DFT results

formula, space group, case, method, remark, result
Sr₂MgRuO₆, Fm3̄m, -, r²SCAN, -, stiffness constant D in the magnon dispersion E = Dq² 154 meV Å²; A_ex 1.0 pJ/m
Sr₃Pt₂Ga₄, C2/m, -, r²SCAN, -, EFG tensor eigenvalue V_zz for Pt 25.2 ×10²¹ V/m²; Pt quadrupolar asymmetry parameter η_Q 0.45
cubic C(110) deposited on Cu₂GeS₃(010), -, -, r2SCAN+rVV10, -, W_sep 1.48 J/m2; interface dipole barrier 0.27 eV
Ti₂IrGa₃, P6₃/mmc, -, r²SCAN, -, EFG tensor eigenvalue V_zz for Ir 7.57 ×10²¹ V/m²; Ir quadrupolar asymmetry parameter η_Q 0.06
Sr2CaPN, P4/mmm, holes, HSE06 with spin–orbit coupling, -, thermoelectric power at 600 K and a carrier density of 1e+18 cm⁻³ 548 μV/K; thermoelectric power at 600 K and a carrier density of 1e+19 cm⁻³ 352 μV/K; thermoelectric power at 600 K and a carrier density of 1e+20 cm⁻³ 177 μV/K; thermoelectric power at 600 K and a carrier density of 1e+21 cm⁻³ 66 μV/K
Y₂CoGa, Amm2, -, r2SCAN with spin–orbit coupling, -, Co orbital moment for magnetization along the a axis 0.077 Bohr magnetons
ScFeAl₄, Pmma, -, r²SCAN, "The state that began with all its spins parallel has moments of quite other sizes, and lies 18 meV per spin above this order in r2SCAN, which is far less than in the model. So its spins don't follow the model, and none of these values can be relied on", Weiss temperature θ_W -151 K; lowest spin-wave speed c_min 100 km/s
Cr₂(CN₂)₃, R3̄c, absolute temperature 300 K, r²SCAN, -, lattice heat conductivity 26 W/m-K; κ_L (isotopically pure) 26 W/m-K; lattice thermal conductivity at a grain size of 100 nm 14 W/m-K; lattice thermal diffusivity (D_lat) 11 mm²/s; heat-capacity-weighted anharmonic phonon linewidth as a percentage of frequency 0.64